{"formula": "4H-SiC", "case": "Hf_Si, 4H structure, quasi-cubic Si site, q = 0, isotropic average", "xc": "PBEsol (partly with r2SCAN force constants) + T-matrix and Boltzmann transport", "remark": "the same calculation in r2SCAN missed its lab check; rough, as it's largely extrapolated to long waves; from a small supercell, whose images affect the defect strongly", "lattice part of the thermal conductivity at 300 K with 1 × 10²¹ defects per cm³ [W/mK]": 36.6}